Computed values

r2SCAN+rVV10 gives In8SeS5Cl6 in Cm a volume of 27.1 Å³/atom.
r2SCAN with the RPA's correction predicts that AuPd2Hf in I4/mmm has a mean energy of a set of vacancies with the RPA's correction of 1.98 eV.